Calculated properties

Fe4Al3Ge in Im-3m by HSE06 hybrid DFT (remark: doubtful: the reference from which the result counts may be unsound) => energy of mixing from FeAl and FeGe in the Pm-3m structure -200.4 meV/atom